Computed values

transition-state theory on HSE06-D3(BJ)//r2SCAN+rVV10 gives the reaction O-H* + Ru(tmm)(CO)3 → O-Ru(CO)3(tmm·H)* (Ru(tmm)(CO)3 = tricarbonyl(trimethylenemethane)ruthenium) at a full inhibitor layer of pivalic acid (bound by tBuCOOH + OH* → C5H9O2* + H2O; 0.7 per nm²) on methylated amorphous SiO₂ as a model for SiOCH, with 2.8 Si–CH₃ nm⁻² and 1.4 OH nm⁻² (1.45 nm² cell, gas at 10 Pa) (remark: not checked against measurements; one patch of a glass that a learned potential made; the slab may have a lower form; with estimated vibrations) an Arrhenius activation energy of the surface reaction starting from the adsorbed state at 250 °C of 1.56 eV, a log10 of the rate constant from the adsorbed state in s⁻¹ at 250 °C of -1.9, a decadic logarithm of the reverse reaction rate constant, k in s⁻¹, at 250 °C of 3.6 and a log10 of forward reaction events per site per second at 250 °C, disregarding the reverse reaction of -10.3.